HSE06 predicts that Cr2Te3 in R-3 has a largest spin moment on one atom of 3.290 μB. Measurements on Cr2Te3 (P-31c) find an ordered moment of 2.1 μB (for Cr, neutron diffraction).